Computed values

We ran r²SCAN on interstitial Be in Pt7Au (Fm-3m) (remark: sensitive to the k-mesh) and found that its binding energy of one added Be atom is 0.35 eV.

When TiTeSe (P21/m) is calculated with r2SCAN+D4, the density is 5.50 g/cm³, the energy above competing phases is 11 meV/atom and the states at Fermi level is 0.25 per eV per atom. Measurements on TiTeSe (CdI2 type, P-3m1) find a density of 5.79 g/cm³ (X-ray diffraction).

We ran r²SCAN on tetragonal Gd<sub>2</sub>Mo<sub>3</sub>O<sub>12</sub> and found that its calculated band gap is 4.03 eV.

We ran GGA-PBEsol on Ta<sub>5</sub>W (C2/m) and found that its shear modulus is 75 GPa and its Young's modulus is 203 GPa.

We ran r2SCAN+DMFT at 600 K on BiRu<sub>2</sub>O<sub>6</sub> (P-31m) (double counting: following, kelvin: 600) and found that its magnetic ions' share of the states at the poorer edge of the gap by DMFT, taken as 0 if there is no gap or a wide band sets it is 0.00 %.

We ran r2SCAN+rVV10 on stannite CuZn<sub>2</sub>GaSe<sub>4</sub> (I-42m) and found that its density is 5.47 g/cm³, its energy above competing phases is 4 meV/atom and its cohesive energy is 3.35 eV/atom.

When SrLa<sub>3</sub>Ru (Pm-3m) is calculated with r²SCAN, the shear modulus is 15 GPa and the Young's modulus is 41 GPa.

When Gd<sub>3</sub>ScO (Pm-3m) is calculated with r²SCAN, the shear modulus is 35 GPa and the Young's modulus is 88 GPa.

We ran PET-MAD corrected by r2SCAN, by heating in classical dynamics on Ru<sub>2</sub>Ge<sub>3</sub> (P-4c2) (temperature: 1600) and found that its temperature of its mean structure's first change of symmetry in dynamics under a potential corrected by DFT is 750 K.

We ran r2SCAN+rVV10 on SnTa<sub>3</sub>S<sub>6</sub> (P6<sub>3</sub>/mcm) and found that its density is 6.80 g/cm³, its energy above competing phases is -23 meV/atom, its cohesive energy is 5.84 eV/atom and its states at Fermi level is 0.25 per eV per atom.

When a (010)-oriented surface of Hf<sub>2</sub>Ni<sub>2</sub>Hg (Cmmm) (sites: 1) is calculated with RPA, on RPBE's structures, the adsorption energy of F in the RPA is -1.97 eV.

We ran r²SCAN on sinoite (Si<sub>2</sub>ON<sub>2</sub>) and found that its density is 2.80 g/cm³, its energy above competing phases is -26 meV/atom and its cohesive energy is 6.18 eV/atom. Experimentally, Si2ON2 (Cmc21) has a density of 2.8 g/cm³ (theoretical (fully dense) density).

We ran r²SCAN on Hf<sub>3</sub>TaN<sub>2</sub> (P6<sub>3</sub>/mmc) and found that its calculated band gap is 0.00 eV.

When Ta<sub>3</sub>Au<sub>4</sub> (I4/mmm) is calculated with r²SCAN, the volume is 17.4 Å³ per atom.

When Dy<sub>2</sub>FeCo<sub>2</sub> (Immm) is calculated with r²SCAN, the volume is 17.7 Å³ per atom.

We ran r²SCAN on a neutral N monovacancy (V<sub>N</sub>) in Zr<sub>5</sub>BN<sub>4</sub> (I4/m) and found that its change of the net moment by a vacancy is 0.00 μB.

When MgSbF5 (P21/c) is calculated with r²SCAN, the density is 4.17 g/cm³, the energy above competing phases is 39 meV/atom and the cohesive energy is 4.26 eV/atom.

When a (102)-oriented surface of Sc<sub>2</sub>Ge (Pnma) is calculated with r²SCAN, the surface energy is 1.42 J/m².

When a Na interstitial defect (Na<sub>i</sub>) in Cu<sub>2</sub>CdGeTe<sub>2</sub>S<sub>2</sub> (C2) is calculated with a hydrogen-like model (on r2SCAN's band mass) (remark: a hydrogen-like estimate), the defect's donor level, below the conduction-band bottom is 0.01 eV and the defect's deepest level, from the nearer band edge is 0.01 eV.

We ran r2SCAN+rVV10 on LuBeGe (P-6m2) and found that its net magnetic moment is 0.00 μB per atom.

We ran r²SCAN on a (10-11)-oriented surface of Ta<sub>2</sub>N (P-31m) and found that its surface energy is 2.94 J/m².

We ran r²SCAN on W23OsRh48 (Pm) and found that its bulk modulus is 312 GPa.

We ran r²SCAN on ordered Mg<sub>0.25</sub>Cd<sub>0.75</sub>S (Pmn2<sub>1</sub>) and found that its calculated least direct gap is 2.18 eV.

We ran r2SCAN+rVV10 on AgCuIn<sub>2</sub>Sn<sub>2</sub>S<sub>8</sub> (Imm2) and found that its density is 4.95 g/cm³, its energy above competing phases is 9 meV/atom and its cohesive energy is 3.74 eV/atom.